4H-CSi, nearest-neighbor V_C–S_C pair, 4H polytype, charge +1, spin 1/2, on the hexagonal site of C and the quasi-cubic site of C, about Cs symmetry, nucleus: Si with 4 C at 1.88 to 1.91 Å, 3.1 Å from the atom with the most spin, mean of 2 alike by HSE (remark: the isotropic part lacks core polarization) → principal ²⁹Si hyperfine value (smallest in size) -8.52 MHz, principal ²⁹Si hyperfine value (middle in size) -8.59 MHz, principal ²⁹Si hyperfine value (largest in size) -11.2 MHz
diamond cubic Si (space group Fd-3m), Au on Si's site next to interstitial Cr, charge 0, spin 3/2, about C3v symmetry, nucleus: Si with 3 Si at 2.35 to 2.36 Å, 1 Au at 2.50 Å and 1 Cr at 2.69 Å, 2.69 Å from the atom with the most spin, mean of 3 alike by HSE (remark: may be spin-contaminated; sensitive to the k-mesh; the isotropic part lacks core polarization) → principal ²⁹Si hyperfine value (smallest in size) 38.9 MHz, principal ²⁹Si hyperfine value (middle in size) 41.6 MHz, principal ²⁹Si hyperfine value (largest in size) 62.7 MHz
alpha-quartz O2Si, nearest-neighbor Hf_Si–Ge_Si pair, charge -1, spin 1/2, about C1 symmetry, nucleus: Si with 4 O at 1.59 to 1.64 Å, 3.08 Å from the atom with the most spin by HSE (remark: a lower, rearranged state exists; the isotropic part lacks core polarization) → principal ²⁹Si hyperfine value (smallest in size) -15.8 MHz, principal ²⁹Si hyperfine value (middle in size) -16.2 MHz, principal ²⁹Si hyperfine value (largest in size) -22.6 MHz
zircon (O4SiZr), point defect La_Zr, charge 0, spin 1/2, about C1 symmetry, nucleus: Si with 4 O at 1.59 to 1.65 Å, 1.65 Å from the atom with the most spin by HSE (remark: the defect's images may have set the spin's place; the isotropic part lacks core polarization) → principal ²⁹Si hyperfine value (smallest in size) 23.0 MHz, principal ²⁹Si hyperfine value (middle in size) 25.4 MHz, principal ²⁹Si hyperfine value (largest in size) 26.2 MHz
β-N4Si3, nearest-neighbor Ti_Si–Si_N pair, charge +2, spin 3/2, on the N site with 3 Si at a mean 1.74 Å, about Cs symmetry, nucleus: Si with 4 N at 1.73 to 1.75 Å, 4.14 Å from the atom with the most spin, mean of 2 alike by HSE (remark: the ground state is unsure; the isotropic part lacks core polarization) → principal ²⁹Si hyperfine value (smallest in size) -5.46 MHz, principal ²⁹Si hyperfine value (middle in size) -5.65 MHz, principal ²⁹Si hyperfine value (largest in size) -7.05 MHz
sinoite (N2OSi2), point defect Bi_Si, charge 0, spin 1/2, about C1 symmetry, nucleus: Si with 1 O at 1.63 Å and 3 N at 1.72 to 1.73 Å, 1.63 Å from the atom with the most spin by HSE (remark: the isotropic part lacks core polarization) → principal ²⁹Si hyperfine value (smallest in size) 13.6 MHz, principal ²⁹Si hyperfine value (middle in size) 16.4 MHz, principal ²⁹Si hyperfine value (largest in size) 16.5 MHz